First-principles data

Crystal & Case & Theory & Remark & Result \\
\hline
α-quartz SiO2 & N_O, spin magnetic moments of 2 and 1 μB in charge states +1 and 0, respectively & HISS & - & configuration-coordinate difference ΔQ between the q = +1 and q = 0 equilibrium geometries 2.26 amu^½ Å; largest single-atom relaxation between charge states +1 and 0 0.28 Å \\
gas-phase reaction Ge(nPr)Cl3 → GeHCl3 + propene & - & ωB97M-V//PBE0-D3(BJ) & not checked against measurements & enthalpy of activation, ΔH‡, at T = 298 K for one step 328.0 kJ/mol; single-step barrier height in Gibbs free energy at 298 K and 1 bar 330 kJ/mol; single-step barrier height in Gibbs free energy at 500 K and 1 bar 330 kJ/mol; single-step barrier height in Gibbs free energy at 700 K and 1 bar 329 kJ/mol \\
polar orthorhombic (Pca21) ZrO2 with Al on 6.25% of the cation sites and compensating vacancies on 1.56% of the O sites & (001) film at -2% biaxial strain, one quasi-random Zr30Al2O63 cell, single domain, axis 1 the long one and 3 along the polarization as counted from fluorite & r2SCAN & not checked against measurements & piezoelectric stress constant e31 -1.14 C/m2; piezoelectric stress constant e32 -2.05 C/m2; piezoelectric stress constant e15 -0.22 C/m2; piezoelectric stress constant e24 1.07 C/m2 \\
amorphous InGaZnO4 of low density (5.53 g/cm³) & O atom (bonded to 1 In, 1 Ga and 1 Zn; 2.99 Å from the defect) at an O vacancy (charge 0; the missing O was bonded to 3 In and 1 Ga; nearest metals In at 1.7 Å, Ga at 1.8 Å, In at 2.4 Å, In at 2.6 Å and Zn at 3.3 Å) & r2SCAN & not checked against measurements; a learned potential made the glass; with the core hole its sign may differ & initial-state O 1s binding energy relative to the average for oxygen in the defect-free film -0.62 eV; defect-induced initial-state shift in the O 1s binding energy of the same atom -0.09 eV \\
amorphous WO3 with 4.1 OH per nm² (a model of tungsten's native oxide) & reaction O-H* + MoCl5 → O-MoCl4* + HCl at a full inhibitor layer of (dimethylamino)trimethylsilane (bound by SiMe3(NMe2) + H* → SiC3H9* + C2H7N; 2.7 per nm²), 1.46 nm² cell & HSE06-D3(BJ)//r²SCAN+rVV10 & not checked against measurements; from a constrained structure, not a true saddle; its electronic state is in doubt; may be too low, as electrons probably enter the slab's coarsely sampled conduction band; one patch of a glass that a learned potential made; the true top may be higher & ΔE‡ relative to the separated reactants 2.00 eV; Ea from the adsorbed state 2.64 eV; change in transition-state energy on inhibition, inhibited minus uninhibited, most favourable site on each surface 2.25 eV \\
amorphous HfO2 surface with OH at an areal density of 6.7 nm⁻² & C atom (in C5H9O2; bonded to 3 H and C; one of 3 alike) of reacted tBuCOOH (split into C5H9O2 (on Hf) and H (on O)), surface coverage 0.84 nm⁻² & HSE06 ΔSCF on r²SCAN+rVV10 geometries & not checked against measurements; one small patch, and a learned potential made the glass; other products may be lower & core-level C 1s binding-energy shift (relative to C bonded to 3 H and C in gaseous tBuCOOH) -0.73 eV \\
pair of neutral Na and Re atoms in vacuum & lowest-energy state found, with respect to the isolated atoms & scalar-relativistic CCSD(T) & not checked against measurements & V(r = 0.7 Å) 375.6 eV; V(r = 0.8 Å) 230.6 eV \\
Gd,F-codoped t-HfO2 (P42/nmc) with 6.25% Gd on the cation sublattice and 3.12% F on the anion sublattice & stress-free, Hf30Gd2O62F2 SQS supercell, one configuration & PBEsol & the same calculation in r2SCAN+rVV10 missed its lab check; the tetragonal cell is distorted, and is tetragonal only on average & mean static relative permittivity at constant strain 47.1; lowest principal low-frequency permittivity at constant strain, electronic plus ionic 20.2; intermediate principal static κ at fixed strain 49.2; ε_max^S (static, largest principal value) 71.9 \\
β-Si3N4(0001) (NH2: 6.0 nm⁻², NH: 6.0 nm⁻²) & band of the antisymmetric Si-H stretch of SiH3 bonded to N (one mode per cell) at the reacting site after the step N-H* + SiH3(NiPr2) → N-SiH3* + HNiPr2, cell area 1.5 nm² & PBEsol & not checked against measurements; the product may have lower forms & IR intensity per cell from the dynamic dipole normal to the surface 0.6 km/mol \\
CsCl-type NiAl & Rh_Al & PBEsol & not checked against measurements & trace of the relaxation volume tensor 1.1 Å³; slope of the defect formation energy versus biaxial strain in the (001) plane (tensile positive) -8 meV/%; strain coefficient of the formation energy for uniaxial stress along [100], tension positive -3 meV/% \\
the reaction cyclo[CH2CH2CH2CH2CH2]* → cyclo[CH2CH2CH2CH2CH]* + H* on Mo(321) & - & rev-vdW-DF2 & - & carbon-hydrogen distance in the activated complex (bond being broken) 1.42 Å; imaginary frequency of the transition state (magnitude, rigid slab) 792 cm-1; q_Bader(ads) at the TS -0.32 e; ΔZPE‡ (forward) -0.19 eV \\
polar orthorhombic ZrO2 (space group 29) with a cation-site Ce fraction of 6.25% & (001) film, equibiaxial strain -2%, one SQS realization, cell contents Zr30Ce2O64 & r²SCAN+rVV10 & - & Born effective charge Z* of Ce (average) 5.56 e; Born effective charge Z* of Zr (average) 5.41 e; Born effective charge Z* of O (average) -2.71 e \\
gas-phase reaction [Al(OMe)3]2 → 2 Al(OMe)3 & - & a collision-limit estimate on ωB97M(2)//PBE0-D3(BJ) & not checked against measurements & upper bound on log10(k∞/s⁻¹) at 200 °C -9.4; upper bound on log10(k∞/s⁻¹) at 300 °C -4.4; upper bound on log10(k∞/s⁻¹) at 400 °C -0.9 \\
the reaction Pt(acac)* → Pt* + acac* on Pt(111) & acac: acetylacetonate & RPBE//rev-vdW-DF2 & this method puts whole depositions too far uphill & reaction energy relative to isolated adsorbed species, without coadsorbate interactions 1.42 eV \\
amorphous In-Ga-Zn oxide (In:Ga:Zn = 2:1:2) & H atom (of a hydroxyl; nearest O at 0.985 and 1.82 Å; its O has Zn at 2.11 Å (which has 4 O), In at 2.28 Å (5 O), In at 2.46 Å (5 O)) at an O vacancy holding two H (charge +2; as one H on metal and a hydroxyl; the missing O was bonded to 1 In, 1 Ga and 2 Zn; nearest metals Zn at 1.8 Å, Zn at 2.0 Å, Ga at 2.2 Å, In at 2.9 Å and Zn at 3.3 Å) & HSE06 on r²SCAN geometries & such values missed their lab check, which had only other elements; a learned potential made the glass & C_Q(²H) 0.236 MHz; quadrupolar asymmetry parameter ηQ 0.03 \\
Rh(CH2CHCH2)(CH2CHCH)* dissociation into Rh(CH2CHCH2)* and CH2CHCH* on Rh(211) & - & r²SCAN+rVV10//rev-vdW-DF2 & the same calculation in rev-vdW-DF2 missed its lab check; the saddle has no imaginary mode on a rigid slab; the slab's lower magnetic state isn't used & barrier height from the adsorbed reactant to the transition state 0.26 eV \\